Calculated properties

| Crystal | Symmetry | Method | Remark | Energy relative to the composition-weighted average of CrRh and CrIr in their P4/mmm forms [meV/atom] |
|---|---|---|---|---|
| Cr4Ir3Rh | I4/mmm | DFT-LDA | doubtful: the cell and its end members may not have kept one structure | -3.669 |
| Cr$_4$IrRh$_3$ | I4/mmm | DFT (r2SCAN) | doubtful: the cell and its end members may not have kept one structure | -4.955 |